{"formula": "Si4O5N2 on Si(001)", "case": "Si atom (bonded to 2 O at 1.64 to 1.65 Å and 2 Si at 2.28 to 2.32 Å; bonded to the added O; 1.2 Å into the Si from the interface) at interstitial O (charge 0; 0.5 Å into the Si from the interface) in a stack", "xc": "HSE06 ΔSCF", "remark": "atoms' shifts narrowly missed their lab check; one small model of the interface; the frozen core made Si's shifts 12% too large in test molecules", "core-level Si 2p binding-energy shift (relative to the same atom without the defect) [eV]": 0.67}
{"formula": "CoSi2", "sg": "Fm-3m, no. 225", "case": "CaF2-type lattice under a superposed triaxial tension of 2 GPa, sheared in the (001) plane in the [110] direction, other stresses relaxed, referenced to the hydrostatic state", "xc": "r2SCAN", "remark": "the structure may change to another form before the highest stress; past the first instability in r2SCAN", "distance between the Co-Si neighbours that the load stretches most (at 14.9% shear strain) [Å]": 2.381, "distance between the Co-Si neighbours that the load stretches most (at 15.8% shear strain) [Å]": 2.387, "distance between the Co-Si neighbours that the load stretches most (at 17.5% shear strain) [Å]": 2.403, "distance between the Co-Si neighbours that the load stretches most (at 21% shear strain) [Å]": 2.437, "distance between the Co-Si neighbours that the load stretches most (at 24.5% shear strain) [Å]": 2.474, "distance between the Co-Si neighbours that the load stretches most (at 28% shear strain) [Å]": 2.514}
{"formula": "amorphous In-Ga-Zn oxide (In:Ga:Zn = 3:1:1)", "case": "O atom (neighbours Zn at 1.90 Å (which has 4 O), In at 2.09 Å (3 O), In at 2.19 Å (6 O); 3.41 Å from the defect) at an O vacancy with one H 3.6 Å away (charge -1; as H on metal; the missing O was bonded to 3 In; the metals nearest to the vacant site are Ga at 1.7 Å, In at 1.7 Å, In at 2.3 Å, In at 3.1 Å and In at 3.1 Å)", "xc": "HSE06 on r2SCAN geometries", "remark": "such values missed their lab check; a learned potential made the glass; it may ionize in a larger cell; metals trap two of the electrons, and in HSE06 such forms are almost never as stable as charge +1", "quadrupole coupling C_Q of ¹⁷O [MHz]": 5.30, "field-gradient asymmetry η": 0.65}
{"formula": "Al7BN8", "sg": "Cm, no. 8", "case": "Ir_{B} defect, chemically ordered alloy, growth conditions giving the lowest formation energy, Δμ(Ir) = 0 eV, Δμ(B) = -1.72 eV with respect to elemental Ir and B", "xc": "r2SCAN with HSE06 band edges", "remark": "the host itself is unstable; the chemical potentials are unsure; not converged with the cell's size; not checked against measurements", "formation energy with Fermi level at valence band top (charge +2) [eV]": -0.66, "formation energy with Fermi level at valence band top (charge +1) [eV]": 0.69, "formation energy with Fermi level at valence band top (charge 0) [eV]": 2.67, "formation energy with Fermi level at valence band top (charge -1) [eV]": 5.80, "formation energy with Fermi level at valence band top (charge -2) [eV]": 9.75, "formation energy with Fermi level at valence band top (charge -3) [eV]": 14.26}
{"formula": "the aqueous cleavage of the Al-N bond of AlCl2(H2O)-NH2 (a cluster model of AlN) by HF", "case": "3 further explicit waters, etchant at 1 mol/L, a path on which the metal first binds the new group", "xc": "PBE0-D3(BJ)/SMD//B3LYP-D4", "remark": "this method missed its lab check; the metal has fewer neighbors than in many solids, so may react far more easily than its film; the metal may hold too few waters; ωB97M-V's barriers on metals are below measured ones", "Gibbs energy barrier at 25 °C (largest rise from the reactants or any minimum reached first) [kJ/mol]": 54.7, "log10 of the Eyring rate per bond in s⁻¹ (25 °C, 1 mol/L of etchant)": 3.2}
{"formula": "zinc blende CSi", "case": "Ru_{Si} defect, 3C polytype, charge +1, spin 1/2, about D2d symmetry, nucleus: Si with 4 C at 1.88 to 1.89 Å, 5.35 Å from the atom with the most spin, mean of 4 alike", "xc": "DD-PBE0 on HSE06 geometries", "remark": "the isotropic part lacks core polarization", "isotropic ²⁹Si hyperfine coupling a [MHz]": -1.15, "axial ²⁹Si hyperfine coupling b (A∥ = a + 2b) [MHz]": -0.31}
{"formula": "Al(CH3CH(CH2)CH3)3Cl adsorbed on Al/Cu-terminated η2-CuAl(001) (axes b < c < a)", "xc": "RPBE//rev-vdW-DF2", "remark": "the same calculation in rev-vdW-DF2 missed its lab check", "formation energy (against Al(s), CH4(g), HCl(g) and H2(g)) [eV]": 8.39}
{"formula": "adsorbate-free Al (111) facet", "case": "C atom (in CH3; bonded to 3 H, and to Al of the surface) of the adsorbed product of the step OMe* → O* + CH3* (earlier: OMe is adsorbed alone), surface coverage 0.91 nm⁻²", "xc": "RPBE ΔSCF on r2SCAN+rVV10 geometries", "remark": "not checked against measurements; the product may have lower forms", "core-level C 1s binding-energy shift (relative to C bonded to 3 H and O in gaseous MeOH, after adding the adsorbate-free surface's work function) [eV]": -5.08}
{"formula": "α-quartz O2Si", "case": "V_{O}–Ge_{Si} pair, total spin moment of 1 μB in the -1 charge state and 0 μB in the -2 charge state", "xc": "DD-r2SCAN", "remark": "the same atoms are lower as another defect; such values missed their lab check", "emission width at 0 K (hole capture at charge -2) [eV]": 0.59}
{"formula": "ordered Hf0.5Zr0.5O2", "sg": "Pc, no. 7", "case": "W_{Hf} defect, polar orthorhombic phase, Hf and Zr in alternate (001) planes, charge 0, spin 1, about C1 symmetry, nucleus: O with 1 W at 2.09 Å, 2 Zr at 2.16 to 2.27 Å and 1 Hf at 2.23 Å, 2.09 Å from the atom with the most spin", "xc": "r2SCAN on HSE06 geometries", "remark": "in a test radical the isotropic part was over 25% off the all-electron value", "isotropic ¹⁷O hyperfine coupling a [MHz]": -2.52, "axial ¹⁷O hyperfine coupling b (A∥ = a + 2b) [MHz]": 1.72}
{"formula": "corundum (Al2O3)", "case": "V_{O}–C_{Al} pair, M_tot = 0 μ_B at q = +1, M_tot = 1 μ_B at q = 0, metastable state at q = 0", "xc": "HISS", "remark": "one charge is never the lowest (negative U)", "mass-weighted displacement ΔQ between the charge states (+1/0) [amu^½ Å]": 1.47, "largest displacement of an atom between the charge states (+1/0) [Å]": 0.16}
{"formula": "solid Ru(C17H29)(CO)2H (C17H29 has SMILES CC(C)c1c[c-](C(C)C)c(C(C)C)c1C(C)C)", "case": "molecular solid, space group C2/c, 4 f.u. per primitive cell, ordered approximation to the disordered crystal", "xc": "r2SCAN-D4//rev-vdW-DF2", "remark": "the same calculation in rev-vdW-DF2 missed its lab check on differences between like compounds; melting and decomposition are ignored; this method overstates metal-organics' vapor pressures, on average over tenfold", "log10 of the vapor pressure in Pa (25 °C)": -0.1, "log10 of the vapor pressure in Pa (75 °C)": 2.4, "log10 of the vapor pressure in Pa (125 °C)": 4.3, "log10 of the vapor pressure in Pa (175 °C)": 5.7, "sublimation temperature at a vapor pressure of 1 Torr [K]": 342}